gold at the coincidence-lattice interface of copper (111) with the nitrogen-terminated (0001) face of WC-type TaN, one solute atom per 0.66 nm², matched at 4:3 surface cells, rotated by 30°, TaN strained by -0.6% and -0.6% by DFT-r2SCAN (remark: not checked against measurements; an idealized interface, with no sites tried inside the TaN; the fracture surfaces are metastable; the host has moments that may be an artifact) -> E_seg,FS (solute, bulk Cu substitutional site to Cu fracture surface, negative if bound) -0.63 eV
Fe at the Σ5 (210)[001] symmetric tilt grain boundary in fcc Cu, one solute atom per 0.86 nm² by DFT-r2SCAN (remark: not checked against measurements) -> E_seg^FS (substitutional site in bulk Cu → as-cleaved surface site, negative = bound) 0.13 eV